An O atom (bonded to 2 In and 2 Ga; 3.30 Å from the defect) at interstitial H (charge +1; as a hydroxyl; nearest metals In at 2.3 Å, Ga at 2.4 Å, Ga at 2.7 Å, In at 3.0 Å and In at 3.2 Å) in a-InGaO (In:Ga = 2:1) was studied in DFT-r2SCAN (remark: not checked against measurements; a learned potential made the glass; without the cell's charged background, about 0.2 eV higher per unit of positive charge; with the core hole its sign may differ), where its initial-state O 1s core-level shift (CLS) from the mean O binding energy in the defect-free film equals 0.69 eV and its defect-induced initial-state shift in the O 1s binding energy of the same atom equals 0.41 eV. An O atom (bonded to 3 In and 1 Zn; 3.13 Å from the defect) at an O vacancy with one H 3.3 Å away (charge -1; as H on metal; the missing O was bonded to 3 In and 1 Zn; the metals nearest to the vacant site are In at 1.8 Å, In at 1.9 Å, In at 2.0 Å, In at 3.4 Å and In at 3.5 Å) in amorphous In-Zn oxide (In:Zn = 2:1) was studied in DFT-r2SCAN (remark: not checked against measurements; a learned potential made the glass; metals trap two of the electrons, and in HSE06 such forms are almost never as stable as charge +1; without the cell's charged background, about 0.2 eV higher per unit of positive charge; with the core hole its sign may differ), where its initial-state O 1s core-level shift (CLS) from the mean O binding energy in the defect-free film equals 0.30 eV and its defect-induced initial-state shift in the O 1s binding energy of the same atom equals 0.17 eV. Within DFT-r2SCAN, an O atom (bonded to 3 In and 1 Ga; 3.11 Å from the defect) at an O vacancy holding two H (charge +2; as one H on metal and a hydroxyl; the missing O was bonded to 4 In; nearest metals In at 2.1 Å, In at 2.5 Å, In at 2.6 Å, In at 3.1 Å and In at 3.7 Å) in a-InGaZnO (In:Ga:Zn = 3:1:1) (remark: not checked against measurements; a learned potential made the glass; without the cell's charged background, about 0.2 eV higher per unit of positive charge; with the core hole its sign may differ) is found to have an initial-state O 1s core-level shift (CLS) from the mean O binding energy in the defect-free film of 0.50 eV and a defect-induced initial-state shift in the O 1s binding energy of the same atom of -0.05 eV. Within DFT-r2SCAN, an O atom (bonded to 1 In and 2 Zn; 3.09 Å from the defect) at interstitial H (charge +1; as a hydroxyl; nearest metals In at 2.5 Å, In at 2.5 Å, In at 2.8 Å, In at 3.0 Å and In at 3.3 Å) in a-InGaZnO (In:Ga:Zn = 4:1:1) (remark: not checked against measurements; a learned potential made the glass; without the cell's charged background, about 0.2 eV higher per unit of positive charge; with the core hole its sign may differ) is found to have an initial-state O 1s core-level shift (CLS) from the mean O binding energy in the defect-free film of -0.58 eV and a defect-induced initial-state shift in the O 1s binding energy of the same atom of 0.06 eV.